Computed values

* WAg3 (space group Pmmm): r²SCAN heat of formation 0.63 eV/atom
* WTi2Pt (space group P4/mmm): LDA heat of formation -0.58 eV/atom
* MgPd2Cu (space group Fm-3m): MS0 heat of formation -0.50 eV/atom
* Ti5In3 (space group Cmmm): rSCAN (remark: doubtful: it includes the strain energy of another functional's geometry) heat of formation -0.18 eV/atom
* SrMgAg2Zn2 (space group P-3m1): AM05 heat of formation -0.18 eV/atom
* RhCu4 (space group I4/m): r²SCAN heat of formation 0.02 eV/atom
* CsAgO2 (space group C2/c): PBEsol heat of formation -0.73 eV/atom
* Bi2Se3 (space group P-3m1): r²SCAN+rVV10 heat of formation -0.43 eV/atom; vs observed: Bi2Se3 (R-3m): formation enthalpy = -145.5 kJ/mol, or -0.3016 eV/atom (298.15 K, selected average of experimental determinations)
* In4P2AsSb (space group I-4): PET-OMat-S (machine-learned potential) heat of formation -0.18 eV/atom
* PVO4 (space group I41/amd): LDA heat of formation -2.45 eV/atom
* Ta2WMo (space group P4/mmm): r²SCAN heat of formation -0.15 eV/atom
* HfTiTa6Si4 (space group Amm2): PET-OMat-S (machine-learned potential) heat of formation -0.60 eV/atom
* RhAs (space group Pnma): LDA heat of formation -0.51 eV/atom
* Ag3As11 (space group Cm): HSE06 heat of formation -0.02 eV/atom
* Ba3MgO (space group Pm-3m): HSE06 heat of formation -1.02 eV/atom
* ZrIr7 (space group Fm-3m): MACE-MPA-0 (machine-learned potential) heat of formation -0.33 eV/atom